DFT-r2SCAN gives HfZr5C5 in C2/m, #12 a bandgap calculated with spin–orbit coupling (SOC) of 0.00 eV.
DFT-HSE06 predicts that La2CuTe4 in P2_1/m, #11 has a bandgap calculated with spin–orbit coupling (SOC) of 0.00 eV.
DFT-r2SCAN predicts that BaSr2CaPt in P4/mmm has a bandgap calculated with spin–orbit coupling (SOC) of 0.00 eV.
DFT-HSE06 gives CsOsRhP2 in I-4m2, #119 a bandgap calculated with spin–orbit coupling (SOC) of 0.00 eV.